First-principles data

| Formula | Symmetry | System | Functional | Remark | Substitution energy E_sub [eV] |
|---|---|---|---|---|---|
| geikielite (TiMgO3) | - | Ti-site Lu (Lu_Ti), substituted fraction x = 1/8 | DFT (LDA) | doubtful: it includes the strain energy of another functional's geometry | 2.54 |
| Ag2In5 | I4/mmm | Ge substituting for In (site 2 of 3), 1 in 25 | DFT-HSE06 | - | 0.53 |
| Cu3Pt2Mo3 | P-4m2, No. 115 | Pt-site Ir (Ir_Pt) (next to 8 Cu and 4 Mo), substituted fraction x = 1/8 | BLYP | doubtful: it includes the strain energy of another functional's geometry | 0.33 |
| CoNi2Cu | P4/mmm | Pd substituting for Cu, 1 in 8 | DFT-PBEsol | - | 0.08 |
| HfSnS4 | C2/m | Bi substituting for Sn, 1 in 6 | r2SCAN+D3(BJ) | - | 1.18 |
| Ga8P3As5 | Cm, No. 8 | P-site Se (Se_P) (site 3 of 3), substituted fraction x = 1/6 | DFT (LDA) | doubtful: it includes the strain energy of another functional's geometry | 0.54 |
| Pd5Mn2Mg | C2/m, No. 12 | Pd-site Cd (Cd_Pd) (next to 2 Mg, 4 Mn and 6 Pd), substituted fraction x = 1/20 | DFT-r2SCAN | - | 0.56 |
| HfSi2 | C2/c | Zn substituting for Si (next to 6 Hf and 2 Si), 1 in 20 | r2SCAN+rVV10 | - | 0.07 |